Calculated properties

[r2SCAN on r2SCAN+rVV10 geometries] gaseous trimethoxo(pentamethylcyclopentadienyl)titanium (Ti(C5Me5)(OMe)3), Ti atom (bonded to 3 O and 5 C), isolated-molecule calculation: Bader atomic charge q(Ti) in the electronic ground state = 2.09 e, Ti Bader charge (core-hole state, incl. hole charge) = 1.82 e
[DFT-r2SCAN] cubic Cu in Fm-3m, Ti_Cu at the unstable stacking fault along the 1/6[11-2] slip path on (111): Bader charge on Ti at the site closest to the fault plane = 1.39 e, d_NN(Ti), site closest to fault plane = 2.519 Å, Q_Bader(Ti), far from the fault = 1.39 e, d_NN(Ti) far from the fault = 2.564 Å, ΔV_rel at a site remote from the fault plane = 5.2 Å3
[r2SCAN on r2SCAN+rVV10 geometries] bare TiN(100), surface Ti atom (bonded to 5 N, and to O of the adsorbate; 0.1 Å below the adsorbate-free surface's top heavy atom) beside intact adsorbed H2O2, coverage 0.86 per nm² (remark: at best metastable, as a reacted form is lower): Bader atomic charge q(Ti) in the electronic ground state = 1.85 e, Ti Bader charge (core-hole state, incl. hole charge) = 1.48 e
[r2SCAN on r2SCAN+rVV10 geometries] adsorbate-free Ir(111), Ti atom (in Cl2Ti; bonded to 2 Cl, and to 4 Ir of the surface) of the adsorbed product of the step TiCl3* → TiCl2* + Cl* (earlier: TiCl4 dissociates at its bond to Cl), surface concentration Γ = 0.98 nm⁻² (remark: the product may have lower forms): Bader atomic charge q(Ti) in the electronic ground state = 1.66 e, Ti Bader charge (core-hole state, incl. hole charge) = 1.31 e, Bader electrons gained by the adsorbate upon core-hole creation (overestimates the charge transfer) = 1.23
[r2SCAN on r2SCAN+rVV10 geometries] clean C54 TiSi2(001) surface, surface Ti atom (bonded to 8 Si, and to C of the adsorbate; level with the adsorbate-free surface's top heavy atom) beside reacted SiMe3Cl (split into C3H9Si (on Si and Ti) and Cl (on Ti)), surface concentration Γ = 0.64 nm⁻² (remark: the thin slab distorts; the surface is metastable, as it has a lower form; other products may be lower): Bader atomic charge q(Ti) in the electronic ground state = 1.27 e, Ti Bader charge (core-hole state, incl. hole charge) = 0.87 e
[DFT-r2SCAN] monoclinic HfO2(010) between TiN(001) electrodes with 3.7 more O per nm², added Ti atom (bonded to 6 O at 1.77 to 2.65 Å; 3.2 Å into the monoclinic HfO2(010) from the electrode's outer plane) at Ti on Hf's site (3.2 Å into the monoclinic HfO2(010) from the electrode's outer plane) in a stack (remark: one small model of the interface): net atomic charge of Ti from Bader analysis of the ground state = 2.32 e, electron gain on the core-hole atom in bands within about 1 eV of the Fermi level = 1.11
[DFT-r2SCAN] cubic Mo in Im-3m, vacancy-assisted Ti migration, on the Mo sublattice, in a pair with one Mo vacancy: QTAIM (Bader) net atomic charge of Ti at the saddle point = 1.21 e, Ti magnetic moment at the saddle point = 0.0 Bohr magnetons, transition-state relaxation volume = -5.7 Å3, shortest Ti-Mo interatomic distance at the saddle point = 2.71 Å
[DFT-r2SCAN] amorphous Al2O3 between TiN(001) electrodes with 5.2 more O per nm², Ti atom (bonded to 4 N at 2.02 to 2.15 Å and 2 O at 2.03 to 2.22 Å; 2.2 Å from the defect's centre; in the electrode's outer plane) at an N vacancy (in the electrode's outer plane) in a stack (remark: one small model of the interface; the stack has a lower, rebuilt form; includes a wider rearrangement of the stack; atoms move off their sites): net atomic charge of Ti from Bader analysis of the ground state = 2.03 e
[DFT-r2SCAN] TiN(001)/a-HfO2/a-SiO2/TiN(001) with 1.7 nm⁻² of excess O, Ti atom (bonded to 6 N at 1.88 to 2.41 Å; bonded to the added N; 0.3 Å outside the electrode's outer plane against the amorphous HfO2) at interstitial N (2.1 Å into the amorphous HfO2 from the electrode's outer plane) in a stack (remark: one small model of the interface; includes a wider rearrangement of the stack): net atomic charge of Ti from Bader analysis of the ground state = 1.99 e
[DFT-r2SCAN] cubic Si in Fd-3m, cleavage fracture on a (111) plane decorated with Ti_Si substitutional defects, titanium sheet concentration 1.95/nm², equivalent to 1 in every 4 primitive planar cells, neutral supercell, split at an interlayer distance of 2.36 Å and then relaxed, Ti on the exposed face: QTAIM atomic charge q(Ti) = 1.21 e, shortest titanium-silicon distance = 2.357 Å, signed perpendicular distance Δz of Ti above the outermost atom of the host = -1.32 Å
[DFT-r2SCAN] cubic AlNi in Pm-3m, Ti_Al at the (110) APB, shift vector 1/2[1-11], laterally offset from the ideal fault structure: Bader charge on Ti at the site closest to the fault plane = 1.34 e, d_NN(Ti), site closest to fault plane = 2.463 Å, Q_Bader(Ti), far from the fault = 1.40 e, d_NN(Ti) far from the fault = 2.485 Å, ΔV_rel at a site remote from the fault plane = 3.5 Å3
[DFT-r2SCAN] MoSi2 in I4/mmm, Ti on Mo's site at the stacking fault on (110), with a shift of 1/4[1-11]: Bader charge on Ti at the site closest to the fault plane = 1.20 e, d_NN(Ti), site closest to fault plane = 2.545 Å, Q_Bader(Ti), far from the fault = 1.17 e, d_NN(Ti) far from the fault = 2.588 Å, ΔV_rel at a site remote from the fault plane = 1.4 Å3
[r2SCAN on r2SCAN+rVV10 geometries] clean anatase TiO2(101), surface Ti atom (bonded to 5 O, and to N of the adsorbate; 0.8 Å below the adsorbate-free surface's top heavy atom; one of 2 alike) beside the adsorbed product of the step Hf(NMe2)4 → Hf(NMe2)3* + NMe2*, surface concentration Γ = 0.86 nm⁻² (remark: the product may have lower forms): Bader atomic charge q(Ti) in the electronic ground state = 2.26 e
[DFT-r2SCAN] hexagonal AlN in P63mc, substitutional Ti on the Al site at the (10-10) IDB*, charge state +1: Bader charge on Ti at the site closest to the fault plane = 2.05 e, d_NN(Ti), site closest to fault plane = 1.907 Å, Q_Bader(Ti), far from the fault = 2.05 e, d_NN(Ti) far from the fault = 1.915 Å
[r2SCAN on r2SCAN+rVV10 geometries] (0001) surface of ruthenium with every fcc hollow occupied by one hydrogen atom, Ti atom (in C8H25N4Ti, which has no bond to the surface; bonded to 4 N) of reacted Ti(NMe2)4 (turned into C8H25N4Ti (with H from the slab, with no bond to the surface)), surface concentration Γ = 0.99 nm⁻² (remark: other products may be lower; a charge-transfer final state, so the main line may lie higher): Ti Bader charge (core-hole state, incl. hole charge) = 1.63 e, Bader electrons gained by the adsorbate upon core-hole creation (overestimates the charge transfer) = 1.07
[r2SCAN+rVV10] one titanium atom on free-standing monolayer 1H-MoTe2 with oxygen in place of one tellurium of the upper face, adsorption site on approach from below: electrons lost by Ti according to Bader charge analysis = 1.27 e, Hirshfeld-partitioned spin magnetization on Ti = 0.08 Bohr magnetons, total magnetization = 2 Bohr magnetons, r_min(Ti–Mo) = 2.52 Å, r_min(Ti–Te) = 2.55 Å
[DFT-r2SCAN] cubic TaC in Fm-3m, Ti_i center: QTAIM atomic charge q(Ti) = 1.19 e, local magnetic moment on Ti = 0.0 Bohr magnetons, relaxation volume ΔV_rel = 22.6 Å3, shortest titanium-carbon distance = 1.97 Å, shortest titanium-tantalum distance = 2.38 Å
[r2SCAN on r2SCAN+rVV10 geometries] hydroxylated monoclinic HfO2(-111), with 2.3 terminal OH and 2.3 bridging OH per nm², Ti atom (in Cl3Ti; bonded to 3 Cl, and to 2 O of the surface) of the adsorbed product of the step O-H* + TiCl4 → O-TiCl3* + HCl, coverage 0.76 per nm² (remark: the product may have lower forms; less sure, as electrons probably drifted into a level that the hole pulls down): Ti Bader charge (core-hole state, incl. hole charge) = 1.87 e, Bader electrons gained by the adsorbate upon core-hole creation (overestimates the charge transfer) = 0.61
[r2SCAN+rVV10] single titanium atom on free-standing graphene with a divacancy whose 4 rim carbons each carry one H, where the atom settles on the sheet: electrons lost by Ti according to Bader charge analysis = 1.53 e, Hirshfeld-partitioned spin magnetization on Ti = 0.07 Bohr magnetons, total magnetization = 0 Bohr magnetons, r_min(Ti–H) = 1.99 Å, r_min(Ti–C) = 2.03 Å
[r2SCAN on r2SCAN+rVV10 geometries] gaseous tetraethoxotitanium (Ti(OEt)4), Ti atom (bonded to 4 O), isolated-molecule calculation: Bader atomic charge q(Ti) in the electronic ground state = 2.23 e, Ti Bader charge (core-hole state, incl. hole charge) = 2.02 e
[r2SCAN on r2SCAN+rVV10 geometries] amorphous Al2O3 surface at a coverage of 7.2 OH per nm², Ti atom (bonded to 4 Br, and to 2 O of the surface) of intact adsorbed TiBr4, surface concentration Γ = 0.90 nm⁻² (remark: one small patch, and a learned potential made the glass; the surface is metastable, as it has a lower form; partly dissociated, with a bond stretched by over 18%; a bond of the surface opens; less sure, as electrons probably drifted into a level that the hole pulls down): Ti Bader charge (core-hole state, incl. hole charge) = 1.76 e, Bader electrons gained by the adsorbate upon core-hole creation (overestimates the charge transfer) = 0.41
[DFT-r2SCAN] cubic AlRu in Pm-3m, Ti_Al at the unstable stacking fault (USF) of the [001](110) slip system (remark: this method probably overstates the magnetism): Bader charge on Ti at the site closest to the fault plane = 1.41 e, d_NN(Ti), site closest to fault plane = 2.461 Å, Q_Bader(Ti), far from the fault = 1.50 e, d_NN(Ti) far from the fault = 2.601 Å
[DFT-r2SCAN] monoclinic ZrO2(010) sandwiched between TiN(001) electrodes with an excess of 5.5 O atoms/nm², Ti atom (bonded to 1 O at 1.97 Å and 5 N at 2.08 to 2.18 Å; 4.2 Å from the defect's centre; in the electrode's outer plane) at H on O's site (2.0 Å into the monoclinic ZrO2(010) from the electrode's outer plane) in a stack (remark: one small model of the interface; includes a wider rearrangement of the stack; atoms move off their sites): net atomic charge of Ti from Bader analysis of the ground state = 2.03 e
[DFT-r2SCAN] β-Si3N4, Ti_Si–C_N, charge -1, on the N site with 3 Si at 1.73 to 1.74 Å, atom: Ti with 1 C at 1.86 Å and 3 N at 1.91 Å, part of the defect: ground-state q_Bader(Ti) = 1.91 e
[r2SCAN+rVV10] single Ti atom on freestanding 1H-MoS2 monolayer with two adjacent S column vacancies (four S atoms missing), where the atom settles on the sheet: electrons lost by Ti according to Bader charge analysis = 1.19 e, Hirshfeld-partitioned spin magnetization on Ti = 0.00 Bohr magnetons, total magnetization = 0 Bohr magnetons, r_min(Ti–S) = 2.48 Å, r_min(Ti–Mo) = 2.51 Å
[r2SCAN on r2SCAN+rVV10 geometries] α-cristobalite SiO2(101) with 4.9 single silanols per nm², Ti atom (in Cl3H2HfO3Ti; bonded to 2 O and 3 Cl) of the adsorbed product of the step Hf-O-H* + TiCl4 → Hf-O-TiCl3* + HCl (earlier: HfCl4 binds at O-H and loses Cl as HCl, then H2O replaces the grafted group's Cl with OH, releasing HCl (three times)), coverage 0.61 per nm² (remark: the product may have lower forms): Bader atomic charge q(Ti) in the electronic ground state = 2.11 e, Ti Bader charge (core-hole state, incl. hole charge) = 1.87 e, Bader electrons gained by the adsorbate upon core-hole creation (overestimates the charge transfer) = 0.12